Simulation summary

F adsorbed on clean Rh(100), coverage 0.9 nm⁻², in-plane supercell area: 1.15 nm2 | r2SCAN+rVV10 (remark: from a provisional projection; its electronic state is in doubt) | baseline mean ICOHP per surviving Rh–Rh back bond, prior to modification, surface Rh that goes on to bond 1 added F -1.33 eV | mean ICOHP of the intact Rh–Rh back bonds after modification, for surface Rh bonded to 1 added F -1.21 eV